Computed values

Y3HfCu2 in P4/mmm
functional: optPBE-vdW
energy of formation: -0.1 eV per atom

Na4BaAs2 in R-3m
functional: PBEsol
calculated band gap: 0.6 eV

Zn6SSe4Te in P3m1
functional: r²SCAN
energy of formation: -0.8 eV per atom

NbMo2C in Cmcm
functional: PBEsol
lowest optical phonon at the zone centre (negative if imaginary): 146.6 cm⁻¹